First-principles data

At the PET-OMat-S (machine-learned potential) level, an Au dopant on an Ag site in Na₃AgIn₂ [Fd3̄m, #227] (1 of 4 replaced) shows a substitution energy of -0.56 eV.
According to PET-OMat-S (machine-learned potential), a Hf dopant on a Ti site in CsCl-type TiZn (1 of 16 replaced) has a substitution energy of 0.07 eV.
At the SevenNet-0 (machine-learned potential) level, a Sb dopant on a Se site in MoVS₃Se [P3m1, #156] (1 of 4 replaced) (remark: doubtful: it includes the strain energy of another functional's geometry) shows a substitution energy of 1.00 eV.
According to DFT (PBEsol), B substituting for C in TaMoCN [R3m] (1 in 7) has a substitution energy of -0.18 eV.
At the DFT (PBEsol) level, Sb substituting for S (site 1 of 6) in Cd5HgS6 [P3m1] (1 in 18) shows a substitution energy of 2.64 eV.
According to r²SCAN+SOC, a Ta dopant on a Nb site in NbMoN₂ [P6̄m2, #187] (1 of 8 replaced) (remark: doubtful: it includes the strain energy of another functional's geometry) has a substitution energy of 0.04 eV.
According to DFT (PBEsol), Pd substituting for Ni in NiRuCuAl [F-43m] (1 in 8) (remark: doubtful: it includes the strain energy of another functional's geometry) has a substitution energy of 0.10 eV.
At the DFT (PBEsol) level, a Hf dopant on an In site in InRu [Pm3̄m, #221] (1 of 16 replaced) shows a substitution energy of -2.35 eV.